Calculated properties

Cu (space group Fm-3m), W-B pair (W on Cu's site and interstitial B), 108-site cell, d_pair = 2.28 Å, 3 host neighbors in common, CN(B–Cu) = 6 by DFT (r2SCAN) -> change in total relaxation volume on association of the two defects -0.4 Å3, max. displacement of a matrix atom 0.42 angstrom, Bader charge on W 0.70 e, shortest tungsten-copper distance 2.60 angstrom, distance of the tungsten atom from its nominal lattice position 0.27 angstrom, Bader charge on B -0.36 e